First-principles data

## tetragonal calcium copper gallium germanide (CaCu2GaGe) [I4mm, no. 107]
DFT (r2SCAN) results
ρλ product along [001]: 9.586 10⁻¹⁶ Ω m²

## trigonal Pt-Li compound Pt3Li2 [P-3m1, no. 164]
DFT (r2SCAN) results
ρλ product along [001]: 386.7 10⁻¹⁶ Ω m²

## tetragonal Ta-Ni-Al compound TaNi3Al2 [P4/mmm, no. 123], same cell size and shape as TaIr3Al2
DFT (PBEsol) results
ρλ product along [001]: 10.06 10⁻¹⁶ Ω m²

## Y2Al [I4/mcm], on the lattice of Y2Ga
DFT (PBEsol) results
ρλ product along [001]: 12.18 10⁻¹⁶ Ω m²

## hexagonal Ba2GaSiZn2 [P-6m2, no. 187]
DFT (r2SCAN) results
ρλ product along [001]: 316.0 10⁻¹⁶ Ω m²

## rhombohedral AsSn2Te [R-3m, no. 166]
DFT (PBEsol) results
ρλ product along [001]: 11.39 10⁻¹⁶ Ω m²

## MoCu4 [I4/m]
DFT (r2SCAN) results
ρλ product along [001]: 11.39 10⁻¹⁶ Ω m²

## trigonal scandium aluminum silicide (ScAl2Si2) [P-3m1, no. 164]
DFT (r2SCAN) results
ρλ product along [001]: 131.4 10⁻¹⁶ Ω m²

## tetragonal Sr-Ti-Pt compound SrTi2Pt2 [I4/mmm, no. 139], same cell size and shape as SrZr2Pt2
DFT (r2SCAN) results
ρλ product along [001]: 25.01 10⁻¹⁶ Ω m²

## LaCuGe2Si [I4mm]
DFT (PBEsol) results
ρλ product along [001]: 40.79 10⁻¹⁶ Ω m²

## tetragonal Ca-Ti-Ga compound CaTiGa [P4/nmm, no. 129]
DFT (r2SCAN) results
ρλ product along [001]: 64.98 10⁻¹⁶ Ω m²

## AlLa2Y [I-4m2]
DFT (r2SCAN) results
ρλ product along [001]: 14.37 10⁻¹⁶ Ω m²

## rhombohedral Lu-Pt-Al compound Lu2PtAl3 [R-3m, no. 166]
DFT (r2SCAN) results
ρλ product along [001]: 10.90 10⁻¹⁶ Ω m²

## tetragonal magnesium niobium antimonide (MgNbSb) [P4/nmm, no. 129]
DFT (r2SCAN) results
ρλ product along [001]: 54.16 10⁻¹⁶ Ω m²

## hexagonal Pd-In compound Pd5In [P-62m, no. 189], same cell size and shape as Ag5In
DFT (PBEsol) results
ρλ product along [001]: 16.21 10⁻¹⁶ Ω m²

## tetragonal La-Ag-Al compound LaAg2Al2 [I4/mmm, no. 139], same cell size and shape as LaAg2Sn2
DFT (PBEsol) results
ρλ product along [001]: 11.91 10⁻¹⁶ Ω m²

## LaAg2SnGe [I4mm]
DFT (r2SCAN) results
ρλ product along [001]: 25.77 10⁻¹⁶ Ω m²

## tetragonal Ba-Ga compound Ba2Ga [I4/mcm, no. 140]
DFT (r2SCAN) results
ρλ product along [001]: 22.10 10⁻¹⁶ Ω m²

## trigonal Sc-Au-Zn compound Sc2Au3Zn [P-3m1, no. 164]
DFT (PBEsol) results
ρλ product along [001]: 9.740 10⁻¹⁶ Ω m²

## rutile-type O2Ru
DFT (r2SCAN) results
ρλ product along [001]: 15.07 10⁻¹⁶ Ω m²

## LaAg2Al3 [P6/mmm], on the lattice of LaPd2Al3
DFT (r2SCAN) results
ρλ product along [001]: 23.84 10⁻¹⁶ Ω m²

## InMg5 [P4/mmm]
DFT (PBEsol) results
ρλ product along [001]: 9.895 10⁻¹⁶ Ω m²

## tetragonal barium zinc silicide (BaZn2Si2) [I4/mmm, no. 139]
DFT (PBEsol) results
ρλ product along [001]: 34.05 10⁻¹⁶ Ω m²

## tetragonal hafnium niobium arsenide (HfNbAs) [P4/nmm, no. 129]
DFT (PBEsol) results
ρλ product along [001]: 19.08 10⁻¹⁶ Ω m²